Within DFT (r2SCAN), a Ga atom (bonded to 3 O; to 4 O without the defect; 2.47 Å from the defect) at an O vacancy (charge +2; the missing O was bonded to 1 Ga and 2 Zn; nearest metals Ga at 2.5 Å, Zn at 2.8 Å, Zn at 2.9 Å, In at 3.0 Å and Ga at 3.7 Å) in amorphous InGaZnO4 of low density (4.75 g/cm³) (remark: not checked against measurements; a learned potential made the glass; without the cell's charged background, about 0.2 eV higher per unit of positive charge; with the core hole its sign may differ) is found to have an initial-state Ga 1s binding energy relative to the average for gallium in the defect-free film of 1.49 eV and an initial-state Ga 1s core-level shift (CLS) from the same atom's binding energy in the pristine structure of 1.10 eV.